First-principles data

In₂S₃, 2D slab by HSEsol → computed smallest valence-to-conduction band gap at the same k-point 2.731 eV